ordered Sn₀.₅Ge₁.₅C [Cm, No. 8], 2 GPa; LDA; volume 15.4 Å³ per atom
WVS3Te [P3m1]; HSE03; largest spin moment on one atom 1.227 μB
ScMnFeCo₃ [R3m, No. 160]; MACE-MPA-0 (machine-learned potential); transverse speed of sound in a polycrystal 2.844 km/s; elastic Debye temperature 400.0 K
Mg2CdZnSe3S [Amm2]; AM05; mean electron mass 0.16 electron masses
LiCaZn₄Ga₂Al₂ [C222, No. 21]; PBEsol; volume 17.9 Å³ per atom
CaCd₇O₈ [P3m1, No. 156]; r2SCAN (remark: without LO-TO splitting); top optical phonon 478 cm⁻¹
Pb₄SnSe₂Te₃ [R3m, No. 160]; PET-OMat-S (machine-learned potential); energy of formation -0.45 eV per atom
W₅NbRh₂ [P-4m2, No. 115]; PET-OMAD-S (machine-learned potential); shear modulus (Hill average) 98.90 GPa; Young's modulus (Hill average) 265.0 GPa; elastic constant C11 507.5 GPa; elastic constant C12 163.5 GPa; elastic constant C13 164.7 GPa; elastic constant C33 482.2 GPa